Simulation summary

When B1 N3 Zr4 in Pm-3m is calculated with HSE, the computed Eg is 0.00 eV.